First-principles data

Q: What does r2SCAN ΔSCF give for a vacant O site in zircon (ZrSiO₄) (charge +2, atom: Zr with 7 O at 2.01 to 2.29 Å, 2.3 Å from the defect) (remark: such values missed their lab check, which had only other elements)?
A: The change in zirconium 3d binding energy from its perfect-crystal value is 0.74 eV, the Zr 3d initial-state CLS vs. defect-free bulk is 0.76 eV and the ΔEB(Zr 3d) due to final-state effects (vs. the pristine host) is -0.02 eV.

Task: estimate the RPBE on rescaled r2SCAN geometries result for a free-standing 0.73 nm thick (110) film of Au (Fm-3m) (5 atomic layers, 300 K, current along [1-10]) (remark: not checked against measurements).
Answer: G_ball/W 8.74 G₀/nm, specific ballistic conductance Gb/A 0.913 ×10¹⁵ S/m², per-area ballistic conductance ratio (G/A)/(G/A)_bulk 1.05 and σ/σ_bulk (same constant τ) 1.03